Simulation summary

[r²SCAN on r²SCAN+rVV10 geometries] clean (0001) surface of ruthenium, reacted WCl5 (split into Cl3W (on Ru) and 2 × Cl (on Ru)), adsorbate coverage of 0.99 per nm² (remark: other products may be lower): work function of the adsorbate-covered surface = 5.25 eV